Q: What does r2SCAN+rVV10//rev-vdW-DF2 give for Si adatom layer on Si-terminated Mo5Si3(110) (1.01 nm² cell) (remark: not checked against measurements; lies above a mixture of thinner and denser layers in rev-vdW-DF2)?
A: The ΔE_f per adsorbate at 9.9 nm^-2 vs. SiH4(g) and H2(g), mean is -0.16 eV.

Task: estimate the r2SCAN+rVV10//rev-vdW-DF2 result for an adlayer of acac on Ru/Si-terminated CsCl-type RuSi(110) (1.7 nm² cell, acac: acetylacetonate) (remark: not checked against measurements; the surface itself rearranges; a forced packing, past saturation).
Answer: adlayer energy of formation normalized per adsorbate, 4.7 adsorbates per nm², reference gases CH4, H2O and H2 6.16 eV

Task: estimate the RPBE//rev-vdW-DF2 result for an adlayer of SiH on Ni(111) (0.85 nm² cell) (remark: not checked against measurements).
Answer: ΔE_f per adsorbate at 1.2 nm^-2 vs. SiH4(g) and H2(g), mean -0.75 eV, ΔE_f per adsorbate at 4.7 nm^-2 vs. SiH4(g) and H2(g), mean -0.80 eV, ΔE_f per adsorbate at 7.1 nm^-2 vs. SiH4(g) and H2(g), mean -0.80 eV, ΔE_f per adsorbate at 9.4 nm^-2 vs. SiH4(g) and H2(g), mean -0.81 eV, ΔE_f per adsorbate at 11.8 nm^-2 vs. SiH4(g) and H2(g), mean -0.63 eV and ΔE_f per adsorbate at 18.9 nm^-2 vs. SiH4(g) and H2(g), mean 0.25 eV

Task: estimate the r2SCAN+rVV10//rev-vdW-DF2 result for an adlayer of atomic Cl on Al/Co-terminated CoAl(110) (0.91 nm² cell) (remark: not checked against measurements; the surface itself rearranges; at best metastable in rev-vdW-DF2; lies above a mixture of thinner and denser layers in rev-vdW-DF2; the energy of spin polarization is rev-vdW-DF2's; the slab's lower magnetic state isn't used).
Answer: E_f per adsorbate at 12.1 nm⁻² (average, referenced to Cl2(g)) -1.71 eV

Q: What does rev-vdW-DF2 give for an adlayer of CH3O on Ir(211) (1.09 nm² cell)?
A: The adlayer energy of formation normalized per adsorbate, 0.9 adsorbates per nm², reference gases CH4, H2O and H2 is 0.26 eV, the adlayer energy of formation normalized per adsorbate, 1.8 adsorbates per nm², reference gases CH4, H2O and H2 is 0.28 eV, the adlayer energy of formation normalized per adsorbate, 3.7 adsorbates per nm², reference gases CH4, H2O and H2 is 0.46 eV, the adlayer energy of formation normalized per adsorbate, 5.5 adsorbates per nm², reference gases CH4, H2O and H2 is 0.66 eV, the adlayer energy of formation normalized per adsorbate, 7.3 adsorbates per nm², reference gases CH4, H2O and H2 is 0.80 eV and the adlayer energy of formation normalized per adsorbate, 8.2 adsorbates per nm², reference gases CH4, H2O and H2 is 0.84 eV.

Q: What does RPBE//rev-vdW-DF2 give for Al3Sc(111) with a mixed Al/Sc surface termination, covered by an acac adlayer (1.16 nm² cell, acac: acetylacetonate) (remark: not checked against measurements; the surface itself rearranges; at best metastable in rev-vdW-DF2; a forced packing, past saturation)?
A: The adlayer energy of formation normalized per adsorbate, 4.3 adsorbates per nm², reference gases CH4, H2O and H2 is 6.75 eV.

Q: What does RPBE//rev-vdW-DF2 give for P adlayer on the Mo(110) surface (1.12 nm² cell)?
A: The ΔE_f per adsorbate at 14.3 nm^-2 vs. PH3(g) and H2(g), mean is -0.90 eV and the ΔE_f per adsorbate at 15.2 nm^-2 vs. PH3(g) and H2(g), mean is -0.80 eV.

Q: What does optB88-vdW//rev-vdW-DF2 give for an adlayer of atomic Br on N-terminated ε-TaN(10-11) (1.12 nm² cell) (remark: not checked against measurements)?
A: The E_f per adsorbate at 7.1 nm⁻² (average, referenced to Br2(g)) is -2.41 eV and the E_f per adsorbate at 8.0 nm⁻² (average, referenced to Br2(g)) is -2.16 eV.

Q: What does rev-vdW-DF2 give for adsorbed layer of O atoms on Si-terminated C54-TiSi2(111) (1.36 nm² cell) (remark: not checked against measurements; the surface itself rearranges; may be far too high, as forms that rebuild the surface were set aside)?
A: The E_f per adsorbate at 17.6 nm⁻² (average, referenced to O2(g)) is -3.91 eV.

Task: estimate the rev-vdW-DF2 result for an adlayer of atomic H on Al/Cu-terminated θ-CuAl2(101) (1.41 nm² cell) (remark: not checked against measurements; the surface itself rearranges; lies above a mixture of thinner and denser layers in rev-vdW-DF2).
Answer: E_f per adsorbate at 10.7 nm⁻² (average, referenced to H2(g)) -0.08 eV and E_f per adsorbate at 12.8 nm⁻² (average, referenced to H2(g)) -0.09 eV

Task: estimate the RPBE//rev-vdW-DF2 result for an adlayer of atomic Cl on Si/Ti-terminated Ti5Si3(0001) (1.44 nm² cell) (remark: not checked against measurements; the surface itself rearranges; at best metastable in rev-vdW-DF2; its magnetic state may differ from rev-vdW-DF2's; the program warned about an electronic state; may be far too high, as forms that rebuild the surface were set aside).
Answer: E_f per adsorbate at 12.5 nm⁻² (average, referenced to Cl2(g)) -1.23 eV

Task: estimate the r2SCAN+rVV10//rev-vdW-DF2 result for an adlayer of CN on Al-terminated Al3Ta(110) (1.4 nm² cell) (remark: not checked against measurements; the surface itself rearranges; may be far too high, as forms that rebuild the surface were set aside).
Answer: adlayer energy of formation normalized per adsorbate, 7.2 adsorbates per nm², reference gases CH4, NH3 and H2 2.45 eV

Task: estimate the rev-vdW-DF2 result for an adlayer of CH on Pt(111) (1.29 nm² cell) (remark: lies above a mixture of thinner and denser layers in rev-vdW-DF2).
Answer: ΔE_f per adsorbate at 13.2 nm^-2 vs. CH4(g) and H2(g), mean 1.52 eV

Q: What does r2SCAN+rVV10//rev-vdW-DF2 give for an adlayer of CHC on Mo/Si-terminated tetragonal MoSi2(110) (1.25 nm² cell) (remark: not checked against measurements; the surface itself rearranges; at best metastable in rev-vdW-DF2)?
A: The ΔE_f per adsorbate at 9.6 nm^-2 vs. CH4(g) and H2(g), mean is 4.22 eV.

Q: What does rev-vdW-DF2 give for Cl adatoms on the Ni-terminated (100) surface of δ-Ni2Si (axes b < a < c) (1.05 nm² cell) (remark: not checked against measurements; the surface itself rearranges)?
A: The E_f per adsorbate at 9.6 nm⁻² (average, referenced to Cl2(g)) is -1.60 eV.

Q: What does optB88-vdW//rev-vdW-DF2 give for acac-covered Ru(0001) (1.59 nm² cell, acac: acetylacetonate) (remark: not checked against measurements)?
A: The adlayer energy of formation normalized per adsorbate, 4.4 adsorbates per nm², reference gases CH4, H2O and H2 is 4.37 eV.